Calculated properties

Q: What does DFT (r2SCAN) give for Ti10Ga3Sb3 (Fmm2)?
A: The density is 6.32 g cm⁻³, the decomposition energy ΔE_d (compound minus competing phases) is 3 meV/atom, the cohesive energy per atom is 4.52 eV atom⁻¹ and the total density of states (TDOS) at E_F is 0.58 per eV per atom.

Task: estimate the DFT (r2SCAN) result for Sm2AlGe3 (Pnma) (remark: 4f moments left out).
Answer: magnetic moment 0.0 μB/atom

Q: What does DFT (r2SCAN) give for NaTlBaO3 (Cmcm)?
A: The formation energy from the elements is -1.6 eV atom⁻¹.

Task: estimate the DFT (r2SCAN) result for Zr3Ga5 (Cmcm).
Answer: particle elongation (Gibbs–Wulff construction) 1, flatness of the Wulff construction 1.119, weighted surface energy γ̄ (Wulff shape) 1.49 J m⁻², 5 nm particle formation energy -0.463 eV atom⁻¹ and sphericity of the equilibrium crystal shape 0.94

Task: estimate the DFT (r2SCAN) result for CrPd16Si15 (Cm).
Answer: magnetic moment 0.0 μB/atom

Q: What does DFT (r2SCAN) give for Ag3NSeO3 (R3c)?
A: The magnetic moment is 0.0 μB/atom.

Task: estimate the r2SCAN+rVV10 result for In5P3S3 (Cm).
Answer: formation energy from the elements -0.5 eV atom⁻¹

Q: What does DFT (r2SCAN) give for ErNb2Fe9 (R-3m)?
A: The rigidity modulus is 89 GPa and the E is 225 GPa.

Task: estimate the DFT (r2SCAN) result for Sr3TlN (C2/m).
Answer: magnetic moment 0.0 μB/atom

Task: estimate the DFT (r2SCAN) result for Ca2HoTaO6 (P21/c).
Answer: rigidity modulus 87 GPa and E 219 GPa

Task: estimate the Boltzmann equation in r2SCAN result for CoTiO3 (R-3) (temperature: 300) (remark: without scattering by spins).
Answer: average lattice thermal conductivity at room temperature from the Boltzmann transport equation with r2SCAN 9.02 W/(m K), r2SCAN BTE phonon thermal conductivity κ_ph in the direction of poorest heat conduction at room temperature 9.01 W/(m K) and lattice thermal conductivity anisotropy ratio κ_max/κ_min at room temperature (BTE, r2SCAN) 1.00

Task: estimate the r2SCAN+rVV10 result for cesium aluminum bromide (Pnma).
Answer: density 3.64 g cm⁻³, decomposition energy ΔE_d (compound minus competing phases) 5 meV/atom and cohesive energy per atom 3.37 eV atom⁻¹